DFT results

At the vdW-DF-cx level, Ti3RuPt2Fe3Al3 (space group Imm2, orthorhombic) (remark: doubtful: it includes the strain energy of another functional's geometry) shows an excess enthalpy over a mechanical mixture of F-43m TiRuFeAl and F-43m TiPtFeAl of -48.78 meV atom⁻¹.